Calculations on tetragonal TiNbPd<sub>2</sub> (P4/mmm) with MACE-MPA-0 (machine-learned potential) yield a shear modulus (VRH average) of 51.71 GPa, a VRH Young's modulus of 140.8 GPa, an elastic stiffness coefficient c<sub>11</sub> of 196.3 GPa, an elastic stiffness coefficient c<sub>12</sub> of 161.4 GPa, an elastic stiffness coefficient c<sub>13</sub> of 136.0 GPa and an elastic stiffness coefficient c<sub>33</sub> of 276.1 GPa.
With MACE-MPA-0 (machine-learned potential), we obtain for half-Heusler NbIrGe (F-43m) a shear modulus (VRH average) of 57.45 GPa, a VRH Young's modulus of 156.0 GPa, an elastic stiffness coefficient c<sub>11</sub> of 244.5 GPa, an elastic stiffness coefficient c<sub>12</sub> of 151.3 GPa, an elastic stiffness coefficient c<sub>44</sub> of 66.07 GPa and a ν<sub>VRH</sub> of 0.357.
Calculations on monoclinic TiTa<sub>2</sub>VC<sub>2</sub> (Pm) with PET-OMAD-S (machine-learned potential) yield a shear modulus (VRH average) of 111.8 GPa, a VRH Young's modulus of 283.7 GPa, a ν<sub>VRH</sub> of 0.268, a longitudinal wave speed c<sub>L</sub> in a polycrystal of 5.763 km s⁻¹, a polycrystalline shear wave velocity of 3.243 km s⁻¹ and a θ<sub>D</sub> from the mean sound velocity of 461.5 K.
With PET-OMat-S (machine-learned potential), we obtain for rhombohedral CdScSbTe (R3m) a shear modulus (VRH average) of 6.24 GPa, a VRH Young's modulus of 17.73 GPa, an elastic stiffness coefficient c<sub>11</sub> of 45.70 GPa, an elastic stiffness coefficient c<sub>12</sub> of 31.30 GPa, an elastic stiffness coefficient c<sub>13</sub> of 32.34 GPa and an elastic stiffness coefficient c<sub>33</sub> of 51.52 GPa.
With PET-MAD-S 1.6 (machine-learned potential), we obtain for monoclinic TaNb<sub>5</sub> (C2/m) a shear modulus (VRH average) of 15.70 GPa, a VRH Young's modulus of 44.95 GPa, a ν<sub>VRH</sub> of 0.431, a longitudinal wave speed c<sub>L</sub> in a polycrystal of 3.644 km s⁻¹, a polycrystalline shear wave velocity of 1.266 km s⁻¹ and a θ<sub>D</sub> from the mean sound velocity of 162.8 K.
With DFT (PBEsol), we obtain for monoclinic Ag<sub>2</sub>Ga<sub>2</sub>SeTe<sub>3</sub> (C2) a shear modulus (VRH average) of 18.18 GPa, a VRH Young's modulus of 48.78 GPa, a largest normal-mode wavenumber at the simulation cell's Brillouin-zone center of 219.2 cm⁻¹, a ν<sub>VRH</sub> of 0.342, a longitudinal wave speed c<sub>L</sub> in a polycrystal of 3.556 km s⁻¹ and a polycrystalline shear wave velocity of 1.744 km s⁻¹.
Calculations on tetragonal MgAg<sub>2</sub>SiS<sub>4</sub> (I-4) with PET-MAD-S 1.6 (machine-learned potential) yield a shear modulus (VRH average) of 15.00 GPa, a VRH Young's modulus of 41.44 GPa, an elastic stiffness coefficient c<sub>11</sub> of 72.69 GPa, an elastic stiffness coefficient c<sub>12</sub> of 53.26 GPa, an elastic stiffness coefficient c<sub>13</sub> of 51.42 GPa and an elastic stiffness coefficient c<sub>33</sub> of 68.52 GPa.
With PET-OMat-S (machine-learned potential), we obtain for W3VC4 (P-6m2) a shear modulus (VRH average) of 230.6 GPa, a VRH Young's modulus of 568.3 GPa, an elastic stiffness coefficient c<sub>11</sub> of 649.2 GPa, an elastic stiffness coefficient c<sub>12</sub> of 186.8 GPa, an elastic stiffness coefficient c<sub>13</sub> of 170.4 GPa and an elastic stiffness coefficient c<sub>33</sub> of 852.1 GPa.
Calculations on Be2ZnHgSe4 (I-4) with PET-OMat-S (machine-learned potential) yield a shear modulus (VRH average) of 31.14 GPa, a VRH Young's modulus of 79.60 GPa, an elastic stiffness coefficient c<sub>11</sub> of 91.79 GPa, an elastic stiffness coefficient c<sub>12</sub> of 47.18 GPa, an elastic stiffness coefficient c<sub>13</sub> of 45.41 GPa and an elastic stiffness coefficient c<sub>33</sub> of 80.22 GPa.
With MACE-MPA-0 (machine-learned potential), we obtain for monoclinic MgCdHg<sub>2</sub>Se<sub>4</sub> (Cm) a shear modulus (VRH average) of 13.84 GPa, a VRH Young's modulus of 37.21 GPa, a ν<sub>VRH</sub> of 0.344, a longitudinal wave speed c<sub>L</sub> in a polycrystal of 3.131 km s⁻¹, a polycrystalline shear wave velocity of 1.528 km s⁻¹ and a θ<sub>D</sub> from the mean sound velocity of 164.7 K.
With PET-MAD-S 1.6 (machine-learned potential), we obtain for hexagonal TaMoC<sub>2</sub> (P-6) a shear modulus (VRH average) of 136.2 GPa, a VRH Young's modulus of 352.4 GPa, an elastic stiffness coefficient c<sub>11</sub> of 431.1 GPa, an elastic stiffness coefficient c<sub>12</sub> of 255.2 GPa, an elastic stiffness coefficient c<sub>13</sub> of 132.5 GPa and an elastic stiffness coefficient c<sub>33</sub> of 669.8 GPa.
Calculations on monoclinic Hf<sub>4</sub>Te<sub>3</sub>Se (C2) with PET-OMat-S (machine-learned potential) yield a shear modulus (VRH average) of 56.97 GPa, a VRH Young's modulus of 146.4 GPa, a largest normal-mode wavenumber at the simulation cell's Brillouin-zone center of 205.3 cm⁻¹, an alloy formation enthalpy from the I41md parent compounds HfSe and HfTe of 31.88 meV/atom, a ν<sub>VRH</sub> of 0.285 and a longitudinal wave speed c<sub>L</sub> in a polycrystal of 4.195 km s⁻¹.
With MACE-MPA-0 (machine-learned potential), we obtain for cubic ZrFe<sub>4</sub>Au (F-43m) a shear modulus (VRH average) of 76.32 GPa, a VRH Young's modulus of 200.1 GPa, an elastic stiffness coefficient c<sub>11</sub> of 269.4 GPa, an elastic stiffness coefficient c<sub>12</sub> of 129.5 GPa, an elastic stiffness coefficient c<sub>44</sub> of 80.86 GPa and a ν<sub>VRH</sub> of 0.311.
With GFN1-xTB (tight binding), we obtain for Al2GaBAs4 (Pmm2) a shear modulus (VRH average) of 36.32 GPa, a VRH Young's modulus of 94.04 GPa, a largest normal-mode wavenumber at the simulation cell's Brillouin-zone center of 547.4 cm⁻¹, a ν<sub>VRH</sub> of 0.295, a Vickers hardness H<sub>V</sub> from an empirical formula of 5.484 GPa and a longitudinal wave speed c<sub>L</sub> in a polycrystal of 5.230 km s⁻¹.
Calculations on orthorhombic CaSn (Cmcm) with PET-OMAD-S (machine-learned potential) yield a shear modulus (VRH average) of 22.30 GPa, a VRH Young's modulus of 56.07 GPa, a ν<sub>VRH</sub> of 0.257, a longitudinal wave speed c<sub>L</sub> in a polycrystal of 3.893 km s⁻¹, a polycrystalline shear wave velocity of 2.226 km s⁻¹ and a θ<sub>D</sub> from the mean sound velocity of 238.9 K.
Calculations on LuCuO2 (R-3m) with MACE-MPA-0 (machine-learned potential) yield a shear modulus (VRH average) of 42.57 GPa, a VRH Young's modulus of 115.1 GPa, an elastic stiffness coefficient c<sub>11</sub> of 198.0 GPa, an elastic stiffness coefficient c<sub>12</sub> of 71.84 GPa, an elastic stiffness coefficient c<sub>13</sub> of 92.81 GPa and an elastic stiffness coefficient c<sub>33</sub> of 280.9 GPa.